DFT (r2SCAN) predicts that La5Co3 [P-1, No. 2] has a 5d orbital population per La atom (occupied states) of 2.3, a centre of gravity of the occupied La 5d states with respect to the Fermi energy of -1.60 eV, a 4f orbital population per La atom (occupied states) of 0.2, a centre of gravity of the occupied La 4f states with respect to the Fermi energy of -1.30 eV, a 3d orbital population per Co atom (occupied states) of 7.9 and a centre of gravity of the occupied Co 3d states with respect to the Fermi energy of -1.67 eV.
DFT (r2SCAN) predicts that Y2CoPt3Ge4 [P-4m2, No. 115] has a 4d orbital population per Y atom (occupied states) of 2.0, a centre of gravity of the occupied Y 4d states with respect to the Fermi energy of -2.73 eV, a 3d orbital population per Co atom (occupied states) of 7.8, a centre of gravity of the occupied Co 3d states with respect to the Fermi energy of -2.02 eV, a 5d orbital population per Pt atom (occupied states) of 9.0 and a centre of gravity of the occupied Pt 5d states with respect to the Fermi energy of -4.24 eV.
DFT (r2SCAN) gives ScPtGe [P63mc, No. 186] a 4p orbital population per Ge atom (occupied states) of 3.2 and a centre of gravity of the occupied Ge 4p states with respect to the Fermi energy of -3.39 eV.
r2SCAN+rVV10 predicts that C8H20AlNO [P-1, No. 2] has a 2p orbital population per N atom (occupied states) of 3.2, a nitrogen 2p band centre (filled states only, valence band top at zero) of -4.06 eV, a 1s orbital population per H atom (occupied states) of 0.7, a hydrogen 1s band centre (filled states only, valence band top at zero) of -4.90 eV, a 3p orbital population per Al atom (occupied states) of 1.0 and an aluminum 3p band centre (filled states only, valence band top at zero) of -4.14 eV.
DFT (r2SCAN) predicts that Cs2RbPaO4 [P2/m] has a 5f orbital population per Pa atom (occupied states) of 1.5, a protactinium 5f band centre (filled states only, valence band top at zero) of -1.32 eV, a 2p orbital population per O atom (occupied states) of 4.9 and an oxygen 2p band centre (filled states only, valence band top at zero) of -1.63 eV.
r2SCAN+rVV10 predicts that TiNb4Te8 [P63/mmc, No. 194] has a 5p orbital population per Te atom (occupied states) of 4.2 and a centre of gravity of the occupied Te 5p states with respect to the Fermi energy of -3.26 eV.
r2SCAN+rVV10 predicts that AuF [P21/m, No. 11] has a 5d orbital population per Au atom (occupied states) of 9.4, a centre of gravity of the occupied Au 5d states with respect to the Fermi energy of -3.85 eV, a 2p orbital population per F atom (occupied states) of 5.6 and a centre of gravity of the occupied F 2p states with respect to the Fermi energy of -4.65 eV.
r2SCAN+rVV10 gives C7H3BrFNO3 [P21, No. 4] a 2p orbital population per C atom (occupied states) of 2.5, a carbon 2p band centre (filled states only, valence band top at zero) of -5.13 eV, a 1s orbital population per H atom (occupied states) of 0.7, a hydrogen 1s band centre (filled states only, valence band top at zero) of -6.01 eV, a 2p orbital population per O atom (occupied states) of 4.4 and an oxygen 2p band centre (filled states only, valence band top at zero) of -3.33 eV.
DFT (r2SCAN) predicts that NiPd6Pt [P4/mmm, No. 123] has a 3d orbital population per Ni atom (occupied states) of 8.6, a centre of gravity of the occupied Ni 3d states with respect to the Fermi energy of -2.05 eV, a 4d orbital population per Pd atom (occupied states) of 9.3, a centre of gravity of the occupied Pd 4d states with respect to the Fermi energy of -2.78 eV, a 5d orbital population per Pt atom (occupied states) of 9.0 and a centre of gravity of the occupied Pt 5d states with respect to the Fermi energy of -2.88 eV.
DFT (r2SCAN) gives Ca2La2RhPt2 [C2/m] a 5d orbital population per La atom (occupied states) of 2.2, a centre of gravity of the occupied La 5d states with respect to the Fermi energy of -2.41 eV, a 4f orbital population per La atom (occupied states) of 0.2, a centre of gravity of the occupied La 4f states with respect to the Fermi energy of -2.25 eV, a 4d orbital population per Rh atom (occupied states) of 8.5 and a centre of gravity of the occupied Rh 4d states with respect to the Fermi energy of -2.24 eV.
DFT (r2SCAN) predicts that La2Cu4AlSi3 [P-4m2, No. 115] has a 5d orbital population per La atom (occupied states) of 2.4, a centre of gravity of the occupied La 5d states with respect to the Fermi energy of -2.61 eV, a 4f orbital population per La atom (occupied states) of 0.2, a centre of gravity of the occupied La 4f states with respect to the Fermi energy of -1.99 eV, a 3d orbital population per Cu atom (occupied states) of 9.7 and a centre of gravity of the occupied Cu 3d states with respect to the Fermi energy of -3.60 eV.
r2SCAN+rVV10 predicts that MnSeS [C2/m, No. 12] has a 3d orbital population per Mn atom (occupied states) of 5.3, a centre of gravity of the occupied Mn 3d states with respect to the Fermi energy of -3.78 eV, a 4p orbital population per Se atom (occupied states) of 4.5, a centre of gravity of the occupied Se 4p states with respect to the Fermi energy of -3.18 eV, a 3p orbital population per S atom (occupied states) of 4.6 and a centre of gravity of the occupied S 3p states with respect to the Fermi energy of -3.51 eV.